Computed values

| Compound | Case | Functional | Remark | Shortest Sb-Sb distance within the cluster [Å] | Shortest distance to a surface O atom [Å] | Net Bader charge on the cluster [e] | Net Hirshfeld spin moment on the cluster [μB] | Adhesion energy against the free cluster frozen in this shape (positive if bound) [eV] |
|---|---|---|---|---|---|---|---|---|
| antimony cluster (n = 6) on a bare RuO2(110) substrate | most stable 3D or vertical isomer | PBEsol | the slab's magnetism may be an artefact | 2.76 | 2.03 | 3.13 | 0.0 | 8.53 |
| a 5-atom Sb cluster on W(110), with half a layer of O in threefold hollows (2×1) | lowest flat-lying form | r2SCAN+rVV10 | the flat form isn't level | 2.86 | 2.09 | 0.28 | 0.0 | 10.00 |